Simulation summary

With PBEsol, we obtain for the (11-20) Cd2Hg2S3Se surface (#156) (t_film = 10.7 Å) (remark: doubtful: it includes the strain energy of another functional's geometry) a surface energy of 0.35 J/m².
With LDA, we obtain for the (001) CdClS2Sb surface (#62) (t_film = 6.4 Å) a surface energy of 0.53 J/m².
With PET-OMAD-S+D3(BJ) (machine-learned potential), we obtain for the (110) cubic SZn surface (t_film = 5.8 Å) a surface energy of 0.83 J/m².
With PET-OMAD-S (machine-learned potential), we obtain for the (10-11) GeSb2Te4 surface (#166) (t_film = 7.3 Å) a surface energy of 0.28 J/m².
Calculations on the (001) surface of HfGe2 (Cmcm) (7.5 Å film) with vdW-DF (remark: doubtful: it includes the strain energy of another functional's geometry) yield a surface energy of 0.89 J/m².
With r2SCAN, we obtain for the (110) surface of ScAlN2 (P4/mmm) (12.9 Å film) (remark: doubtful: it includes the strain energy of another functional's geometry) a surface energy of 1.08 J/m².
With PET-MAD-S 1.6 (machine-learned potential), we obtain for the (11-20) GaInPSb surface (#156) (t_film = 6.3 Å) a surface energy of 0.38 J/m².
With LDA, we obtain for the (11-20) B2NP surface (#156) (t_film = 7.2 Å) (remark: doubtful: it includes the strain energy of another functional's geometry) a surface energy of 0.42 J/m².